First-principles data

Ag2Zn3Ga2(100) surface (No. 12), slab thickness = 13.0 Å by r2SCAN+SOC (remark: doubtful: it includes the strain energy of another functional's geometry) → E_surf 0.98 J m⁻²
Hf2WTiO8(100) surface (No. 35), slab thickness = 10.0 Å by GGA-PBEsol → E_surf 1.16 J m⁻²
Y4RhNi (C2/c), (010) surface, 13.1 Å film by r²SCAN → E_surf 0.89 J m⁻²
AgCdAlTe3(010) surface (No. 8), slab thickness = 8.9 Å by PET-OMat-S (machine-learned potential) → E_surf 0.19 J m⁻²
Hf2Zr3C2N3(110) surface (No. 139), slab thickness = 9.2 Å by r²SCAN → E_surf 1.62 J m⁻²
RbHgF2Br(010) surface (No. 11), slab thickness = 4.8 Å by PET-MAD-S 1.6 (machine-learned potential) → E_surf 0.19 J m⁻²
CoAgAl2(100) surface (No. 119), slab thickness = 7.3 Å by HSE (remark: doubtful: it includes the strain energy of another functional's geometry) → E_surf 1.52 J m⁻²
Z phase (NbCrN), (101) surface plane, slab thickness = 11.1 Å by r²SCAN → E_surf 3.65 J m⁻²